DFT results

Formula	Symmetry	Case	Functional	Result
ZrSiO4	I41/amd, No. 141	point defect Lu_Zr, sublattice concentration 1/8	r2SCAN	lattice constant a 6.648 Å; lattice constant c 6.005 Å; mean distance from the doped site to its 8 nearest neighbours 2.281 Å; change in volume per atom 1.010 %
ZnGeSn2O6	R3, No. 146	point defect Al_Zn, sublattice concentration 1/4	r2SCAN	lattice constant a 5.414 Å; lattice constant c 14.31 Å; mean distance from the doped site to its 6 nearest neighbours 1.951 Å